an S vacancy near the interface of amorphous SiO2 on monolayer MoS2 (1.5 Å into the monolayer MoS2 from interface 1, at a site bonded to 3 Mo) was studied in HISS (remark: one site in one model; shallow levels aren't counted; a nearby site is lower; a lower state of another sort isn't counted; includes a wider rearrangement of the stack; a broken-symmetry spin state), where its stable charge with the Fermi level at the VBM of monolayer MoS2 equals 0.00 e and its stable charge with the Fermi level at the CBM of monolayer MoS2 equals -2 e.